First-principles data

Crystal  Symmetry  Case  Theory  Remark  Result  measured
monoclinic Al₂Ni  P2₁/m  -  DFT-PBE  -  density of states within about 0.2 eV of the Fermi level 0.462 states/eV per atom  -
hcp Ru  P63/mmc  (0001) surface, 10.7 Å film  DFT-PBE  -  density of states within about 0.2 eV of the Fermi level 1.212 states/eV per atom  -
β1-Ni₃Si  -  (111) surface plane, 6.0 Å thick layer  RPBE  -  density of states within about 0.2 eV of the Fermi level 1.028 states/eV per atom  -
monoclinic PdPtGeSi  P2₁/m  (010) surface plane, 5.4 Å thick layer  DFT-PBEsol  -  density of states within about 0.2 eV of the Fermi level 0.441 states/eV per atom  -
monoclinic ordered Ta₀.₅Nb₀.₅S₂  P2/m  2D sheet, N = 2 layers  RPBE  -  density of states within about 0.2 eV of the Fermi level 0.512 states/eV per atom  -
rock salt BiLu  -  (001) surface plane, 9.2 Å thick layer  WC  -  density of states within about 0.2 eV of the Fermi level 0.153 states/eV per atom  -
monoclinic ordered TiSi₀.₅Ge₀.₅  C2/m  (100) surface plane, 8.7 Å thick layer  DFT (LDA)  -  density of states within about 0.2 eV of the Fermi level 0.722 states/eV per atom  -
L10 NiCu  P4/mmm  (110) surface, 7.0 Å film  DFT-PBEsol  doubtful  density of states within about 0.2 eV of the Fermi level 1.380 states/eV per atom  -
hcp Ni  P63/mmc  (0001) surface, 10.0 Å film  DFT-PBEsol  -  density of states within about 0.2 eV of the Fermi level 1.977 states/eV per atom; spin polarisation near the Fermi level -82.83 %; largest spin moment on one atom 0.657 μB  -
orthorhombic Sn  Imma  (100) surface plane, 5.8 Å thick layer  DFT-PBE  doubtful: the k-mesh, or the interpolation on it, may be too coarse  density of states within about 0.2 eV of the Fermi level 0.689 states/eV per atom  -
tetragonal Pd₂Pt  I4/mmm  -  DFT-PBEsol  -  density of states within about 0.2 eV of the Fermi level 2.117 states/eV per atom  -
hexagonal Hg₃Li  P6₃/mmc  (0001) surface plane, 9.4 Å thick layer  rev-vdW-DF2  -  density of states within about 0.2 eV of the Fermi level 0.330 states/eV per atom  -
NiFe  Pmma  -  vdW-DF2  -  density of states within about 0.2 eV of the Fermi level 0.849 states/eV per atom; mean Fermi velocity 3.150 10⁵ m/s; spin polarisation near the Fermi level -65.98 %; largest spin moment on one atom 2.608 μB  Fe0.5Ni0.5 (alloy, Fm-3m): ordered moment = 2.54 μB (single crystal, for Fe, 300 K, disordered, neutron scattering)
tetragonal ordered Nb₀.₅Ta₀.₅C  P4/mmm  -  AM05  -  density of states within about 0.2 eV of the Fermi level 0.334 states/eV per atom; mean Fermi velocity 8.699 10⁵ m/s  -
ThNiIn  P-62m  (10-10) surface, 6.3 Å film  DFT (r2SCAN)  -  density of states within about 0.2 eV of the Fermi level 1.078 states/eV per atom  -
cubic Cr  Im3̄m  (110) surface plane, 6.0 Å thick layer  DFT-PBEsol  doubtful  density of states within about 0.2 eV of the Fermi level 1.179 states/eV per atom  -
hexagonal PbTaSe₂  P6̄m2  -  DFT (LDA)  -  density of states within about 0.2 eV of the Fermi level 0.428 states/eV per atom; mean Fermi velocity 5.091 10⁵ m/s  -
MoPt2-type Pt₂V  Immm  (001) surface plane, 16.8 Å thick layer  DFT (r2SCAN)  -  density of states within about 0.2 eV of the Fermi level 1.001 states/eV per atom  -
rhombohedral Si₂CGe  R3m  (112̄0) surface plane, 10.0 Å thick layer  PBE+rVV10L  -  density of states within about 0.2 eV of the Fermi level 0.316 states/eV per atom  -
Au  -  (111) surface plane, 7.1 Å thick layer  DFT-PBE  -  density of states within about 0.2 eV of the Fermi level 0.315 states/eV per atom  -
orthorhombic TiZrN  Pmn2₁  (100) surface plane, 4.8 Å thick layer  DFT-PBE  -  density of states within about 0.2 eV of the Fermi level 1.019 states/eV per atom  -
monoclinic ReMoS₄  Cm  2D sheet, N = 3 layers  optB88-vdW  -  density of states within about 0.2 eV of the Fermi level 0.514 states/eV per atom  -
InAlAs2  P-3m1  -  WC  -  density of states within about 0.2 eV of the Fermi level 0.384 states/eV per atom; mean Fermi velocity 6.477 10⁵ m/s  -
orthorhombic Al₂CuCo  Pmn2₁  (100) surface plane, 8.3 Å thick layer  DFT-PBEsol  -  density of states within about 0.2 eV of the Fermi level 0.401 states/eV per atom  -
rutile VO₂  -  -  DFT-PBE  -  density of states within about 0.2 eV of the Fermi level 0.504 states/eV per atom; spin polarisation near the Fermi level 99.25 %; largest spin moment on one atom 1.040 μB  -
rock-salt TiN  Fm-3m  -  DFT (r2SCAN)  -  density of states within about 0.2 eV of the Fermi level 0.399 states/eV per atom; mean Fermi velocity 7.429 10⁵ m/s  -
monoclinic PtZrS₂Te₂  Pm  2D sheet, N = 2 layers  DFT-PBE  -  density of states within about 0.2 eV of the Fermi level 0.262 states/eV per atom  -
trigonal ZnLi₂Si₃  P3m1  (112̄0) surface plane, 6.1 Å thick layer  optB86b-vdW  -  density of states within about 0.2 eV of the Fermi level 0.367 states/eV per atom  -
TiSi  -  (010) film, about 9 Å thick, with Cu for the outermost Si  DFT (LDA)  -  density of states within about 0.2 eV of the Fermi level 0.888 states/eV per atom  -
trigonal Cd₂EuAs₂  P3̄m1  (0001) surface plane, 7.3 Å thick layer  DFT-PBE  doubtful  density of states within about 0.2 eV of the Fermi level 0.398 states/eV per atom; spin polarisation near the Fermi level 90.88 %  -
monoclinic PbIn  C2/m  (010) surface plane, 6.9 Å thick layer  DFT-PBEsol  -  density of states within about 0.2 eV of the Fermi level 0.566 states/eV per atom  -
cuprostibite (Cu₂Sb)  -  (001) surface plane, 18.4 Å thick layer  r2SCAN+SOC  doubtful  density of states within about 0.2 eV of the Fermi level 0.355 states/eV per atom  -